DFT results

- Ta-doped WS2 (10^18.35 cm⁻³) grown at 700 °C with an anion share of 0.6: VASP (PBEsol) (remark: an upper limit) log₁₀(compensating charge density/cm⁻³) 12
- 720 °C-grown Ge with 10^20.11/cm³ Ga doping: HSE (25% exact exchange in Si, 33% in Ge) defect energies with mass action (remark: an upper limit) log₁₀(compensating charge density/cm⁻³) 12
- WSe2, doped with 10^20.6 cm⁻³ Nb, grown at 1100 °C with anion share 0.6: VASP (PBEsol with hybrid band edges) (remark: an upper limit) log₁₀(compensating charge density/cm⁻³) 12